formula; space group; functional; remark; cell volume per atom [Å³ per atom]
tetragonal CeSi2; I41/amd; r2SCAN; -; 20
monoclinic Ni2MgO3; C2/c; PBEsol; not the ground state; 9